{"compound": "[In(C2H3O2)2(H2O)4]⁺(aq) + C2H3O2⁻(aq) ⇌ [In(C2H3O2)3(H2O)3](aq) + H2O", "system": "ligand, in any protonation state: acetate", "method": "PBE0-D3(BJ)/SMD//B3LYP-D4 with 12 explicit outer waters", "remark": "the same calculation in ωB97M-V/SMD missed its lab check; the method's mean absolute error on like measurements is 3.3 log units", "log10 K_assoc at T = 25 °C": 3.5}
{"compound": "cubic CaF2 (calcium fluoride)", "space_group": "Fm-3m", "system": "Ag at an interstitial site", "method": "hybrid DFT (HSE06)", "remark": "the guest may have taken a host atom's site; this charge state isn't settled", "shortest Ag–Ca bond length, q = -1 [Å]": 2.64}